[RPBE//r2SCAN+rVV10] amorphous SiO2 with 4.1 F per nm², etch step (*O)2SiF2 + Cl(g) → (*O)SiClF2 + *O• (Cl• breaking the Si-O back bond, from the Si side; once the site has reacted with 1 HF), at a site where one Si atom starts bonded to F at 1.56, F at 1.57, O at 1.60, O at 1.60 Å, 1.45 nm² cell (remark: r2SCAN+rVV10 missed its lab check on barriers; one patch of a glass that a learned potential made; one site of one small amorphous model; semilocal DFT tends to lower or remove radicals' barriers; the surface is metastable, as it has a lower form): intrinsic activation energy (relative to the adsorbed reactant) = 1.20 eV